r2SCAN+rVV10 gives Cs4Ta3Ni3As6 (space group C222) (remark: the magnetic order is undecided) a net magnetization of 0.01 μB per atom.

r2SCAN predicts that the L12 PbPd3(1 1 1) surface (remark: on (111), next to Pd) has a dissociation barrier of adsorbed H2S (r2SCAN) of 0.30 eV, a TS energy for H2S bond scission calculated with the r2SCAN meta-GGA of -0.42 eV and a dissociative chemisorption energy of H2S with fragments on neighbouring sites at the r²SCAN level of -1.00 eV.

r2SCAN predicts that the rhombohedral CsRb2Cu3As2O8(11-20) surface (space group R-3m) has a surface energy per unit area of 0.44 J m-2.

r2SCAN predicts that orthorhombic CuZrSi (space group Pnma) has a modulus of elasticity in shear of 92 GPa and a Young's modulus of 230 GPa.

r2SCAN+D4 gives monoclinic NbTeSeI2 (space group C2/m) a net magnetization of 0.00 μB per atom.

r2SCAN predicts that Na3Ga3Te2O12 (space group R-3c) has a net magnetization of 0.00 μB per atom.

HSE06 predicts that orthorhombic ZnCd2O3 (space group Imm2) has a heat of formation of -1.16 eV atom⁻¹.

r2SCAN+rVV10 gives the (11-20) surface of HgCdSeS (space group R3m) a valence band maximum below the vacuum level of 5.77 eV.

r2SCAN gives the CaCu5-type Ni5Th(0001) surface a surface energy per unit area of 2.16 J m-2.

r2SCANh gives triclinic Be8Ge8BiP15 (space group P1) a net magnetization of 0.00 μB per atom.

r2SCAN predicts that CsPd4Te2 (space group Cmmm) has a ρ of 7.59 g/cm³, an energy above the lowest-energy combination of other phases of 25 meV per atom, a cohesive energy Ec of 3.58 eV atom⁻¹ and a density of states at the Fermi energy of 0.47 per eV per atom.

r2SCAN+rVV10 gives rhombohedral MoTiTe2S2 (space group R-3m) a net magnetization of 0.00 μB per atom.

r2SCAN gives Be2Te3O8 (space group C2/c) a heat of formation of -1.60 eV atom⁻¹.

r2SCAN predicts that rhombohedral Ir6Y7 (space group R-3m) has a mean atomic volume of 21.3 Å^3/atom.

r2SCAN predicts that monoclinic Nb4Mg2Pb3O18 (space group P2_1) has a net magnetization of 0.00 μB per atom.

DD-r2SCANH with spin-orbit coupling gives tetragonal ZnMg2O3 (space group P4/mmm) a computed bandgap of 5.49 eV.

r2SCAN predicts that triclinic Nb3Al4O14 (space group P-1) has a mean atomic volume of 10.0 Å^3/atom.

r2SCAN gives Ba2SrO2(O2) (space group P4/nmm) a modulus of elasticity in shear of 40 GPa and a Young's modulus of 103 GPa.

r2SCAN+U gives monoclinic FeGaAs2O8 (space group C2) (remark: the magnetic order is undecided) a largest atomic magnetic moment of 3.84 μB, a μ0M of 0.32 T and a ferromagnetic stabilization energy relative to the lowest competing magnetic order of 0.0 meV per magnetic atom.

r2SCAN predicts that the trigonal AlRu11CrGe11(10-11) surface (space group P3) has a surface energy per unit area of 1.87 J m-2.

r2SCAN+D4 predicts that orthorhombic thorium ditelluride (space group Pnma) has a computed bandgap of 0.36 eV.

r2SCAN predicts that LiZnBeAlS4 (space group Pc) has a heat of formation of -1.27 eV atom⁻¹.

r2SCAN gives the tetragonal AlNiCu2(1 1 0) surface (space group P4/mmm) (no spin) a workfunction of 4.60 eV.

HSE06, as a correction to r2SCAN+rVV10 predicts that the rhombohedral CrAl6O12(0001) surface (space group R-3) has an ionization energy (HSE06) of 8.51 eV and an E_vac − E_CBM (HSE06, most stable face) of 6.48 eV.

r2SCAN+rVV10 predicts that AgBiO2 (space group R-3m) has a net magnetization of 0.00 μB per atom.

r2SCAN gives the cubic WAlBaNaO6(1 1 0) surface (space group F-43m) a surface energy per unit area of 1.03 J m-2.

r2SCAN+U predicts that βII-lithium manganese silicate (face: (1 1 0)) has an OER overpotential of 0.61 V, a free energy change from *OH to *O of 1.84 eV and a ΔG_OH* of 0.43 eV.

r2SCAN+rVV10 predicts that the trigonal Hf2CI2(0001) surface (space group P-3m1) has a surface energy per unit area of 0.18 J m-2.

r2SCAN predicts that orthorhombic GaIn2N3 (space group Cmc2_1) has a mean atomic volume of 14.0 Å^3/atom.

derived from HSE06, and from the study of self-trapping (r2SCAN+rVV10, with the carrier's self-interaction removed), with any spin-orbit correction predicts that monoclinic CdMg8Na7OF23 (space group Pm) has a computed separation of the self-trapped hole level from the CBM (any SOC correction included in the gap) of 1.56 eV.

r2SCAN predicts that monoclinic gadolinium tantalate (space group P2_1/c) has a heat of formation of -3.50 eV atom⁻¹.

HSE06 gives rhombohedral Mo8RuMg23O48 (space group R3) a computed bandgap of 2.52 eV.